When an ordered monolayer of the alcohol C4H10O (R-OH → RO* + H*, R = butyl, H* on a surface anion) on clean hexagonal La2O3(0001) (2.99 molecules/nm², 2 per cell) is calculated with rev-vdW-DF2 (remark: this kind of calculation missed its lab check; includes a rearrangement of the surface), the adlayer thickness from the outermost atom of the uncoated surface to that of the adsorbates, disregarding hydrogen is 3.7 Å.
When an ordered monolayer of the phosphonic acid C6H6F9O3P (R-PO(OH)2 → RPO3H* + H*, R = 1H,1H,2H,2H-perfluorohexyl, H* on a surface anion) on pristine (10-10) surface of wurtzite ZnO (1.99 molecules/nm², 1 per cell) is calculated with rev-vdW-DF2 (remark: this kind of calculation missed its lab check), the adlayer thickness from the outermost atom of the uncoated surface to that of the adsorbates, disregarding hydrogen is 5.9 Å.